Relaxed structures from a DFT study of these cases:
- C on Si's site with added F near the interface of SiO2 on the polar faces of 4H-SiC
- C on Si's site near the interface of SiO2 on the polar faces of 4H-SiC

They can include metastable forms and reference structures, such as a clean host or a free molecule. Learned potentials proposed many of the starting structures, and made any amorphous part.

A periodic cell (C92FH8O63Si119, charge +3), relaxed in r2SCAN:
283
Lattice="11.0972 0 0 -0.4268 11.089 0 -0.8096 0.6209 25.9901" pbc="T T T"
C 4.068 4.654 0.491
C 4.936 1.656 0.636
C 3.173 7.647 0.604
C 10.854 0.138 0.748
C 7.963 1.065 0.723
C 1.892 2.405 0.745
C 0.978 5.322 0.725
C 6.159 6.885 0.683
C 8.28 9.048 0.688
C 2.321 10.584 0.737
C 10.014 3.072 0.78
C 7.035 3.911 0.767
C 9.187 6.089 0.82
C 0.186 8.307 0.804
C 5.304 9.839 0.766
Si 2.766 5.874 1.13
Si 3.634 2.92 1.207
Si 7.035 10.347 1.232
Si 6.596 2.196 1.329
Si 5.741 5.153 1.267
Si 7.848 7.346 1.32
Si 4.876 8.108 1.296
Si 1.905 8.845 1.303
Si 9.983 9.529 1.339
Si 4.036 11.068 1.334
Si 1.463 0.683 1.35
Si 0.609 3.595 1.355
Si 8.738 4.333 1.364
Si -0.22 6.606 1.426
Si 9.636 1.387 1.477
C 2.764 5.861 3.109
C 1.473 0.693 3.246
C 6.599 2.179 3.232
C 3.625 2.922 3.153
C 5.737 5.135 3.189
C 7.863 7.344 3.224
C 4.872 8.096 3.195
C 1.911 8.837 3.209
C 10.003 9.558 3.238
C 7.034 10.343 3.171
C 4.037 11.063 3.226
C 9.603 1.415 3.328
C 0.627 3.624 3.253
C 8.731 4.376 3.256
C -0.217 6.593 3.334
Si 6.17 0.458 3.838
Si 3.19 1.204 3.835
Si 5.314 3.41 3.827
Si 2.352 4.144 3.799
Si 10.436 4.819 3.842
Si 7.439 5.613 3.838
Si 4.46 6.365 3.801
Si 1.55 7.109 3.791
Si 9.553 7.863 3.814
Si 6.573 8.614 3.79
Si 3.612 9.34 3.837
Si 0.626 10.057 3.849
Si 0.215 1.91 3.905
Si 8.297 2.653 3.887
Si 8.721 10.782 3.875
C 6.171 0.45 5.741
C 5.323 3.408 5.74
C 2.352 4.145 5.728
C 4.458 6.367 5.722
C 1.522 7.105 5.731
C 9.57 7.854 5.746
C 6.561 8.617 5.701
C 3.601 9.333 5.744
C 3.19 1.197 5.751
C 0.207 1.923 5.795
C 8.308 2.668 5.794
C 10.444 4.853 5.778
C 7.457 5.631 5.765
Si -0.218 6.603 5.848
C 0.625 10.057 5.758
C 8.727 10.777 5.771
Si 7.83 7.394 6.24
Si 1.494 0.697 6.391
Si 9.589 1.415 6.385
Si 6.587 2.163 6.377
Si 3.628 2.909 6.379
Si 0.667 3.641 6.375
Si 8.734 4.388 6.415
Si 5.733 5.132 6.355
Si 2.78 5.848 6.369
Si 4.863 8.096 6.352
Si 1.91 8.842 6.371
Si 10.026 9.574 6.371
Si 7.009 10.322 6.377
Si 4.041 11.054 6.378
C 5.766 5.135 8.245
C 7.681 7.561 8.158
C 1.491 0.686 8.289
C 9.597 1.366 8.261
C 6.583 2.14 8.263
C 3.634 2.898 8.287
C 0.655 3.658 8.264
C 8.786 4.275 8.341
C 2.797 5.851 8.277
C 4.837 8.104 8.253
C 1.91 8.822 8.27
C 10.028 9.507 8.262
C 6.998 10.34 8.276
C 4.04 11.04 8.281
F 0.203 6.68 8.409
C 8.562 6.637 8.532
Si 7.875 0.949 8.936
Si 1.947 2.401 8.947
Si 10.089 3.04 8.899
Si 6.987 3.836 8.877
Si 4.08 4.603 8.936
Si 6.054 6.869 8.899
Si 3.184 7.588 8.935
Si 8.294 9.192 8.914
Si 5.301 9.81 8.933
Si 2.355 10.554 8.928
Si -0.636 11.274 8.926
Si 4.894 1.657 8.957
Si 1.234 5.233 9.001
Si 0.267 8.455 8.974
C 9.011 5.583 9.087
C 9.182 5.969 10.592
C 10.082 3.046 10.746
C 6.983 3.817 10.715
C 7.891 0.91 10.84
C 1.928 2.393 10.844
C 4.059 4.598 10.836
C 1.094 5.309 10.828
C 6.17 6.819 10.769
C 3.204 7.558 10.83
C 0.197 8.264 10.786
C 8.308 9.028 10.775
C 5.318 9.776 10.829
C 2.337 10.508 10.808
C -0.651 11.247 10.806
C 4.888 1.635 10.881
Si 8.727 4.242 11.162
Si 1.489 0.657 11.437
Si 5.786 5.077 11.421
Si -0.237 6.506 11.375
Si 7.889 7.263 11.356
Si 10.017 9.528 11.422
Si 9.602 1.386 11.499
Si 6.606 2.134 11.494
Si 3.62 2.886 11.536
Si 0.624 3.581 11.508
Si 2.806 5.835 11.497
Si 4.914 8.059 11.489
Si 1.92 8.787 11.453
Si 7.024 10.267 11.462
Si 4.031 10.985 11.507
C 8.755 4.312 12.867
C 7.926 7.241 13.243
C 1.49 0.66 13.281
C 5.831 5.068 13.288
C -0.28 6.506 13.261
C 1.885 8.778 13.308
C 10.03 9.536 13.271
C 7.035 10.259 13.336
C 6.631 2.156 13.413
C 0.582 3.607 13.433
C 2.798 5.843 13.381
C 4.933 8.037 13.411
C 4.03 10.96 13.414
C 9.599 1.427 13.461
C 3.598 2.905 13.483
Si 7.648 5.421 13.824
Si 9.609 7.791 13.842
Si 8.366 2.851 13.934
Si 10.213 4.771 13.884
Si 1.425 7.052 13.906
Si 0.63 10.031 13.914
Si 6.178 0.403 13.999
Si 3.178 1.127 13.992
Si 0.243 1.851 14.031
Si 5.362 3.398 14.002
Si 4.572 6.286 13.959
Si 6.681 8.502 13.962
Si 8.74 10.75 13.961
Si 2.264 4.177 14.083
Si 3.569 9.198 14.063
C 8.737 4.407 15.181
H 1.214 7.109 15.347
O 9.554 7.902 15.465
O 0.676 10.202 15.549
O 6.062 0.394 15.601
O 2.973 1.001 15.612
O 5.531 3.623 15.618
O 4.816 6.155 15.574
O 7.017 8.506 15.58
O 8.749 10.472 15.577
O 0.456 1.651 15.675
O 1.992 4.466 15.679
O 3.328 8.91 15.66
Si 8.505 8.958 16.15
Si 1.548 0.529 16.261
H 8.717 4.457 16.267
Si 5.199 4.908 16.563
Si 2.397 5.117 17.131
O 2.436 6.733 17.083
Si 3.084 8.224 17.142
Si 6.239 0.713 17.174
H 10.45 1.794 17.177
O 7.47 1.75 17.299
O 3.881 4.556 17.419
O 6.287 5.278 17.682
O 8.771 8.911 17.707
O 4.902 1.42 17.764
O 4.551 8.152 17.794
O 6.105 10.363 17.868
O 1.242 11.495 17.85
O 10.022 1.496 17.988
O 2.093 9.095 18.071
O 1.499 4.556 18.346
Si 8.607 2.134 18.392
O 8.731 3.756 18.499
O 8.965 6.453 18.697
Si 5.591 9.034 18.655
Si 8.401 7.951 18.959
Si 1.483 10.307 18.964
O 6.789 8.031 19.056
Si 4.572 2.191 19.163
O 3.011 2.586 19.282
Si 5.905 5.016 19.286
O 5.514 3.456 19.408
Si 8.723 5.049 19.484
O 0.057 10.007 19.64
Si 1.895 3.675 19.671
O 8.133 1.444 19.778
H 4.849 5.903 19.762
O 4.858 9.532 19.989
O 0.55 2.958 20.218
O 7.256 5.201 20.155
O 2.507 10.64 20.191
O 4.974 1.14 20.314
O 9.057 8.565 20.286
O 9.831 4.843 20.632
Si 4.062 10.739 20.684
Si 10.088 9.689 20.811
O 2.441 4.639 20.887
Si 8.662 1.159 21.272
Si -0.503 3.578 21.298
O 9.241 10.976 21.304
O 9.521 2.462 21.731
O 1.056 6.7 21.748
O -0.217 9.046 22.074
O 7.353 0.924 22.221
Si 1.647 5.245 22.168
O 4.523 10.641 22.239
O 0.409 4.216 22.506
Si 0.205 7.652 22.737
Si 5.621 11.517 23.058
O 9.972 6.821 23.201
O 2.527 5.518 23.509
O 5.221 1.564 23.831
O 1.147 7.929 24.04
O 8.813 4.503 24.114
O 4.147 3.722 24.224
O 9.769 2.069 24.315
O 5.092 6.01 24.304
O 3.948 8.21 24.255
O 6.701 8.253 24.272
O 2.395 10.143 24.32
O 8.718 10.397 24.33
O 6.159 10.665 24.321
O 0.002 11.265 24.32
O 2.618 1.623 24.363
Si 9.598 5.908 24.462
Si 3.69 5.194 24.577
Si 4.084 2.222 24.727
Si 2.447 8.584 24.729
Si 5.331 7.536 24.79
Si 7.325 9.686 24.813
Si 1.504 11.348 24.872
Si 9.635 11.656 24.859
Si 8.792 3.151 25.028
O 7.442 2.17 25.323
O -0.092 5.674 25.294
O 8.593 6.819 25.374
H 1.001 3.038 25.639
H 6.254 4.518 25.661
H -0.649 8.854 25.698
H 4.461 10.472 25.662

A periodic cell (C92FH8O63Si119, charge +1), relaxed in r2SCAN:
283
Lattice="11.0972 0 0 -0.4268 11.089 0 -0.8096 0.6209 25.9901" pbc="T T T"
C 4.033 4.674 0.512
C 3.138 7.661 0.626
C 10.824 0.166 0.746
C 7.933 1.085 0.731
C 4.909 1.668 0.652
C 0.942 5.34 0.725
C 6.125 6.903 0.688
C 8.249 9.071 0.688
C 1.86 2.426 0.762
C 9.986 3.096 0.78
C 7.005 3.931 0.781
C 9.155 6.11 0.802
C 0.155 8.331 0.794
C 5.271 9.853 0.776
C 2.287 10.595 0.761
Si 3.602 2.936 1.231
Si 2.722 5.893 1.173
Si 7.003 10.365 1.248
Si 6.57 2.216 1.349
Si 5.71 5.172 1.289
Si 7.819 7.364 1.324
Si 4.844 8.122 1.321
Si 1.865 8.85 1.345
Si 9.957 9.554 1.345
Si 1.431 0.704 1.371
Si 0.576 3.621 1.382
Si 8.712 4.361 1.382
Si -0.254 6.626 1.423
Si 4.004 11.077 1.36
Si 9.606 1.413 1.486
C 6.572 2.195 3.244
C 3.596 2.937 3.166
C 5.701 5.154 3.197
C 2.711 5.885 3.151
C 7.834 7.367 3.203
C 4.84 8.109 3.209
C 1.866 8.831 3.247
C 9.973 9.592 3.219
C 7.002 10.361 3.174
C 4.004 11.068 3.244
C 1.442 0.713 3.257
C 9.573 1.446 3.329
C 0.59 3.656 3.272
C 8.711 4.405 3.263
C -0.264 6.617 3.282
Si 5.286 3.427 3.839
Si 2.317 4.161 3.824
Si 7.415 5.642 3.836
Si 4.417 6.38 3.822
Si 9.54 7.882 3.81
Si 6.551 8.622 3.803
Si 6.14 0.471 3.853
Si 3.16 1.215 3.852
Si 0.185 1.94 3.919
Si 8.274 2.69 3.899
Si 10.415 4.893 3.897
Si 1.436 7.101 3.891
Si 3.568 9.336 3.867
Si 0.589 10.07 3.866
Si 8.693 10.809 3.873
C 9.501 7.939 5.647
C 5.302 3.417 5.746
C 2.332 4.146 5.745
C 7.431 5.657 5.74
C 4.423 6.373 5.734
C 6.536 8.628 5.707
C 6.138 0.459 5.753
C 3.169 1.201 5.761
C 0.185 1.944 5.803
C 8.277 2.705 5.805
C 10.412 4.892 5.803
C 1.371 7.076 5.845
C 3.558 9.316 5.77
C 0.593 10.071 5.764
C 8.685 10.836 5.759
Si 7.829 7.416 6.266
Si 1.469 0.7 6.395
Si 9.561 1.461 6.389
Si 6.57 2.173 6.382
Si 3.612 2.912 6.389
Si 0.64 3.668 6.392
Si 8.713 4.437 6.414
Si 5.727 5.143 6.35
Si 2.735 5.853 6.404
Si 10.605 6.662 6.381
Si 4.857 8.096 6.361
Si 1.848 8.807 6.406
Si 9.97 9.624 6.355
Si 6.986 10.33 6.377
Si 4.009 11.039 6.388
C 8.038 7.451 8.132
C 5.841 5.114 8.238
C 9.633 6.945 8.179
C 9.975 9.69 8.245
C 1.499 0.665 8.29
C 9.58 1.472 8.268
C 6.606 2.147 8.269
C 3.666 2.874 8.299
C 0.71 3.595 8.286
C 2.938 5.769 8.303
C 4.938 8.058 8.259
C 1.822 8.732 8.291
C 6.998 10.329 8.275
C 4.021 10.997 8.289
C 8.804 4.501 8.36
F 0.567 6.321 8.497
Si -0.225 0.252 8.909
Si 7.89 0.947 8.924
Si 1.975 2.345 8.942
Si 10.102 3.136 8.911
Si 7.044 3.855 8.882
Si 4.184 4.573 8.935
Si 6.268 6.829 8.865
Si 3.213 7.531 8.925
Si -0.035 8.329 8.888
Si 8.308 9.152 8.881
Si 5.317 9.785 8.918
Si 2.308 10.475 8.916
Si 4.907 1.625 8.951
C 9.182 5.838 8.997
Si 1.417 5.085 9.068
C 9.181 5.965 10.49
C 7.005 3.796 10.72
C 7.908 0.898 10.836
C 10.106 3.05 10.754
C 4.104 4.572 10.846
C 6.219 6.798 10.757
C 3.223 7.527 10.828
C 0.176 8.24 10.757
C 8.325 9.024 10.769
C 5.333 9.757 10.821
C 2.339 10.479 10.804
C -0.64 11.251 10.802
C 4.907 1.607 10.88
C 1.955 2.366 10.851
C 1.145 5.257 10.882
Si 8.751 4.266 11.124
Si -0.219 6.494 11.335
Si 7.93 7.264 11.326
Si 1.502 0.634 11.428
Si 5.824 5.064 11.417
Si 1.907 8.752 11.402
Si 10.033 9.517 11.397
Si 7.042 10.252 11.442
Si 9.618 1.383 11.482
Si 6.624 2.116 11.48
Si 3.648 2.862 11.528
Si 0.654 3.555 11.525
Si 2.843 5.806 11.51
Si 4.939 8.032 11.457
Si 4.038 10.956 11.486
C 8.775 4.31 12.84
C -0.263 6.482 13.24
C 7.956 7.228 13.225
C 1.506 0.64 13.281
C 5.857 5.055 13.292
C 1.896 8.751 13.28
C 10.047 9.527 13.259
C 7.051 10.245 13.326
C 6.649 2.14 13.408
C 2.83 5.822 13.398
C 4.956 8.017 13.396
C 4.044 10.938 13.404
C 9.613 1.417 13.453
C 3.621 2.884 13.485
C 0.602 3.581 13.452
Si 7.675 5.411 13.808
Si 9.636 7.777 13.819
Si 8.386 2.848 13.905
Si 10.231 4.755 13.866
Si 1.441 7.029 13.884
Si 6.703 8.486 13.936
Si 0.648 10.006 13.895
Si 8.757 10.738 13.941
Si 6.193 0.385 13.981
Si 3.195 1.106 13.982
Si 0.255 1.829 14.027
Si 5.383 3.382 13.993
Si 4.598 6.272 13.955
Si 3.581 9.172 14.03
Si 2.288 4.153 14.082
C 8.757 4.393 15.163
H 1.217 7.086 15.325
O 9.58 7.888 15.45
O 0.7 10.169 15.54
O 6.071 0.379 15.592
O 2.987 0.982 15.609
O 5.544 3.607 15.619
O 4.843 6.148 15.579
O 7.037 8.486 15.562
O 3.34 8.89 15.64
O 8.764 10.46 15.565
O 0.457 1.613 15.68
O 2.024 4.433 15.689
Si 8.526 8.942 16.121
Si 1.562 0.499 16.242
H 8.738 4.44 16.248
Si 5.22 4.895 16.553
H 10.437 1.717 17.15
Si 2.421 5.102 17.125
O 2.452 6.718 17.078
Si 3.091 8.212 17.116
Si 6.241 0.71 17.155
O 7.475 1.744 17.293
O 3.908 4.554 17.431
O 4.908 1.429 17.748
O 6.309 5.258 17.681
O 8.781 8.896 17.686
O 4.553 8.153 17.788
O 1.251 11.474 17.839
O 6.099 10.368 17.874
O 10.024 1.477 17.99
O 2.097 9.073 18.06
O 1.522 4.555 18.349
Si 8.611 2.121 18.385
O 8.739 3.743 18.499
Si 5.593 9.031 18.648
O 8.969 6.441 18.688
Si 8.407 7.943 18.936
O 6.795 8.026 19.039
Si 1.49 10.288 18.95
Si 4.58 2.184 19.153
O 3.022 2.584 19.293
Si 5.915 5.004 19.279
O 5.523 3.446 19.418
Si 8.729 5.039 19.477
O 0.064 9.997 19.638
Si 1.905 3.677 19.677
O 8.127 1.441 19.773
H 4.862 5.895 19.755
O 4.87 9.514 19.995
O 0.558 2.954 20.214
O 7.264 5.191 20.152
O 2.517 10.622 20.176
O 4.984 1.12 20.29
O 9.062 8.556 20.265
O 9.839 4.835 20.623
Si 4.069 10.726 20.678
Si 10.086 9.681 20.804
O 2.439 4.641 20.895
Si 8.651 1.152 21.27
Si -0.499 3.569 21.295
O 9.225 10.964 21.285
O 9.525 2.45 21.714
O 1.04 6.695 21.751
O -0.229 9.038 22.068
O 7.336 0.934 22.212
Si 1.64 5.245 22.18
O 4.517 10.648 22.234
O 0.408 4.204 22.503
Si 0.187 7.646 22.747
Si 5.6 11.54 23.064
O 9.95 6.816 23.191
O 2.507 5.523 23.519
O 5.182 1.592 23.808
O 1.125 7.93 24.044
O 8.796 4.505 24.097
O 4.114 3.736 24.245
O 9.729 2.082 24.307
O 5.056 6.029 24.311
O 3.907 8.223 24.264
O 6.652 8.287 24.272
O 2.348 10.149 24.334
O 8.686 10.42 24.325
O 6.135 10.7 24.326
O -0.027 11.29 24.326
O 2.598 1.624 24.379
Si 9.567 5.914 24.465
Si 3.66 5.209 24.611
Si 4.059 2.234 24.749
Si 5.293 7.555 24.809
Si 2.411 8.593 24.761
Si 7.294 9.711 24.826
Si 1.47 11.358 24.903
Si 9.605 11.678 24.872
Si 8.764 3.168 25.039
O 7.408 2.194 25.325
O -0.119 5.695 25.288
O 8.533 6.813 25.346
H 0.967 3.063 25.656
H 6.227 4.538 25.677
H -0.661 8.898 25.689
H 4.422 10.484 25.673

A periodic cell (C92FH8O63Si119, charge +3), relaxed in r2SCAN:
283
Lattice="11.0972 0 0 -0.4268 11.089 0 -0.8096 0.6209 25.9901" pbc="T T T"
C 4.077 4.614 0.492
C 4.941 1.614 0.631
C 3.19 7.606 0.613
C 10.868 0.089 0.745
C 7.976 1.017 0.721
C 1.904 2.358 0.738
C 0.99 5.281 0.725
C 6.172 6.842 0.688
C 8.291 9.004 0.689
C 2.333 10.539 0.738
C 10.027 3.027 0.774
C 7.043 3.865 0.76
C 9.199 6.045 0.821
C 0.2 8.264 0.807
C 5.319 9.795 0.772
Si 2.778 5.834 1.134
Si 3.643 2.878 1.204
Si 7.048 10.297 1.244
Si 1.475 0.637 1.349
Si 6.603 2.148 1.315
Si 0.623 3.55 1.343
Si 5.751 5.109 1.266
Si 7.86 7.302 1.325
Si 4.895 8.065 1.31
Si 1.919 8.802 1.31
Si 9.995 9.481 1.344
Si 4.047 11.023 1.334
Si 8.747 4.287 1.356
Si -0.208 6.564 1.427
Si 9.651 1.337 1.466
C 3.636 2.878 3.149
C 2.777 5.819 3.11
C 1.486 0.646 3.245
C 6.601 2.123 3.215
C 0.644 3.576 3.24
C 8.739 4.324 3.25
C 5.748 5.09 3.189
C 7.88 7.296 3.228
C 4.897 8.052 3.214
C 1.926 8.793 3.216
C 10.016 9.505 3.246
C 7.048 10.284 3.187
C 4.048 11.015 3.227
C 9.62 1.359 3.314
C -0.205 6.55 3.335
Si 6.181 0.402 3.838
Si 3.202 1.159 3.835
Si 8.301 2.584 3.843
Si 5.325 3.364 3.82
Si 2.365 4.102 3.793
Si 10.455 4.773 3.816
Si 7.448 5.575 3.836
Si 4.474 6.322 3.807
Si 1.563 7.065 3.793
Si 9.559 7.812 3.838
Si 6.603 8.551 3.835
Si 3.629 9.292 3.846
Si 0.227 1.865 3.895
Si 0.638 10.011 3.855
Si 8.736 10.728 3.878
C 6.181 0.386 5.741
C 8.301 2.569 5.736
C 5.331 3.363 5.735
C 2.363 4.111 5.721
C 10.456 4.8 5.743
C 4.474 6.327 5.727
C 1.534 7.063 5.733
C 3.201 1.158 5.751
C 0.216 1.883 5.786
C 7.471 5.571 5.762
Si -0.204 6.555 5.844
C 9.587 7.798 5.777
C 6.617 8.532 5.764
C 3.622 9.284 5.754
C 0.638 10.017 5.766
C 8.742 10.721 5.773
Si 8.733 4.285 6.242
Si 1.504 0.661 6.391
Si 9.599 1.356 6.366
Si 6.58 2.101 6.361
Si 3.634 2.874 6.375
Si 0.678 3.604 6.356
Si 5.743 5.09 6.355
Si 2.793 5.816 6.37
Si 7.884 7.301 6.41
Si 4.897 8.052 6.373
Si 1.926 8.805 6.377
Si 10.039 9.526 6.389
Si 7.028 10.261 6.396
Si 4.05 11.009 6.381
C 9.596 1.33 8.245
C 6.558 2.082 8.248
C 0.653 3.66 8.243
C 8.7 4.08 8.163
C 5.764 5.118 8.244
C 1.492 0.679 8.289
C 3.632 2.888 8.281
C 2.793 5.845 8.278
C 7.862 7.42 8.341
C 4.887 8.072 8.271
C 1.931 8.81 8.276
C 10.034 9.495 8.282
C 7.018 10.297 8.29
C 4.042 11.013 8.283
F 0.2 6.693 8.416
C 8.957 5.334 8.536
Si 6.915 3.777 8.847
Si 7.87 0.915 8.931
Si 1.945 2.4 8.94
Si 10.12 2.986 8.859
Si 4.071 4.601 8.934
Si 6.137 6.854 8.933
Si 3.21 7.58 8.944
Si 5.315 9.793 8.942
Si 2.36 10.548 8.931
Si -0.633 11.255 8.927
Si 4.877 1.631 8.952
Si 1.212 5.254 8.992
Si 0.284 8.475 8.988
Si 8.295 9.123 8.953
C 8.74 6.462 9.111
C 9.097 6.227 10.596
C 10.05 3.115 10.693
C 6.98 3.866 10.677
C 7.879 0.947 10.834
C 1.91 2.433 10.834
C 4.037 4.628 10.832
C 1.043 5.367 10.82
C 6.145 6.856 10.812
C 3.19 7.591 10.838
C 0.204 8.34 10.8
C 8.294 9.089 10.829
C 5.311 9.805 10.842
C 2.334 10.548 10.812
C -0.662 11.297 10.806
C 4.881 1.669 10.874
Si 8.72 4.386 11.08
Si 1.479 0.697 11.436
Si 5.767 5.114 11.418
Si -0.272 6.613 11.379
Si 10.005 9.586 11.442
Si 9.583 1.445 11.478
Si 6.604 2.181 11.476
Si 3.606 2.919 11.53
Si 0.6 3.632 11.484
Si 2.778 5.872 11.493
Si 7.827 7.368 11.453
Si 4.894 8.092 11.507
Si 1.919 8.834 11.462
Si 7.012 10.317 11.481
Si 4.028 11.022 11.512
C 8.748 4.402 12.8
C 1.479 0.707 13.28
C 5.816 5.106 13.282
C -0.299 6.573 13.267
C 7.893 7.307 13.315
C 1.877 8.827 13.316
C 10.019 9.593 13.289
C 9.587 1.487 13.437
C 6.624 2.211 13.391
C 0.563 3.656 13.411
C 2.78 5.885 13.377
C 4.916 8.085 13.433
C 7.018 10.314 13.356
C 4.02 11.008 13.42
C 3.584 2.947 13.478
Si 10.197 4.83 13.85
Si 7.633 5.47 13.812
Si 8.36 2.921 13.874
Si 1.413 7.101 13.909
Si 9.592 7.853 13.874
Si 0.62 10.081 13.921
Si 6.168 0.462 14
Si 3.165 1.174 13.995
Si 0.23 1.902 14.02
Si 5.351 3.441 13.994
Si 4.558 6.326 13.959
Si 6.654 8.567 14.012
Si 8.726 10.812 13.967
Si 2.246 4.221 14.073
Si 3.556 9.246 14.076
C 8.723 4.44 15.133
H 1.206 7.15 15.351
O 9.543 7.974 15.495
O 6.048 0.472 15.602
O 2.957 1.054 15.616
O 5.525 3.654 15.612
O 4.805 6.183 15.572
O 6.998 8.594 15.627
O 0.668 10.25 15.555
O 8.744 10.547 15.587
O 0.44 1.698 15.666
O 1.971 4.505 15.671
O 3.313 8.959 15.672
H 8.702 4.466 16.22
Si 8.498 9.038 16.177
Si 1.532 0.578 16.264
Si 5.186 4.934 16.56
Si 2.383 5.15 17.124
O 2.429 6.767 17.083
Si 3.072 8.261 17.147
Si 6.227 0.766 17.178
H 10.428 1.837 17.159
O 7.458 1.8 17.316
O 3.865 4.58 17.409
O 6.273 5.304 17.68
O 8.776 8.982 17.733
O 4.89 1.466 17.773
O 4.542 8.188 17.792
O 1.651 0.441 17.854
O 6.09 10.409 17.858
O 10.015 1.54 17.979
O 2.08 9.128 18.078
O 1.487 4.589 18.341
Si 8.604 2.174 18.401
O 8.726 3.798 18.509
Si 5.583 9.077 18.645
O 8.959 6.501 18.703
Si 8.397 8 18.966
O 6.783 8.076 19.045
Si 1.472 10.343 18.968
Si 4.557 2.231 19.173
O 2.992 2.613 19.281
Si 5.891 5.058 19.286
O 5.49 3.502 19.426
Si 8.713 5.095 19.488
Si 1.879 3.706 19.665
O 0.054 10.03 19.657
O 8.145 1.471 19.785
H 4.838 5.953 19.753
O 4.851 9.574 19.979
O 0.529 2.996 20.211
O 7.243 5.247 20.153
O 2.5 10.68 20.191
O 4.964 1.18 20.324
O 9.041 8.601 20.304
O 9.817 4.884 20.643
Si 4.056 10.775 20.683
Si 10.087 9.712 20.831
O 2.435 4.661 20.882
Si 8.668 1.185 21.282
Si -0.516 3.614 21.299
O 9.257 11.01 21.325
O 9.511 2.499 21.741
O 1.063 6.719 21.754
O -0.227 9.05 22.091
O 7.359 0.933 22.227
Si 1.65 5.261 22.17
O 4.522 10.658 22.235
O 0.406 4.239 22.507
Si 0.2 7.655 22.748
Si 5.633 11.507 23.062
O 9.976 6.806 23.209
O 2.536 5.524 23.509
O 5.244 1.548 23.855
O 8.835 4.463 24.112
O 1.14 7.92 24.057
O 4.112 3.686 24.21
O 9.792 2.022 24.311
O 5.106 5.963 24.311
O 3.955 8.158 24.259
O 6.708 8.212 24.276
O 2.426 10.106 24.329
O 8.727 10.352 24.327
O 6.169 10.625 24.305
O 0.015 11.206 24.321
O 2.623 1.576 24.356
Si 9.612 5.874 24.46
Si 3.691 5.165 24.576
Si 4.08 2.189 24.726
Si 2.46 8.546 24.738
Si 5.341 7.491 24.795
Si 7.331 9.647 24.81
Si 1.517 11.3 24.873
Si 9.649 11.607 24.855
Si 8.813 3.106 25.021
O 7.468 2.115 25.319
O -0.077 5.642 25.291
O 8.601 6.776 25.375
H 1.017 2.986 25.632
H 6.261 4.477 25.654
H -0.631 8.813 25.702
H 4.48 10.425 25.669
